Formula	Symmetry	Case	Method	Result
Ni2CuTi5	Imm2	-	hybrid DFT (HSE06)	ΔHf -0.03 eV/atom
Al1 Ga4 In1 O12 Sc2	#5	-2% uniaxial strain along [100]	DFT (r2SCAN)	average electron effective mass 0.36 mₑ
W4Se5O3	Cm	-	r2SCAN+D3(BJ)	average of the 3 shortest interatomic distances from the O site 2.078 Å
Al1 C2 Pb1 Ti4	#187	-	PET-OMat-S (machine-learned potential)	ΔHf -0.65 eV/atom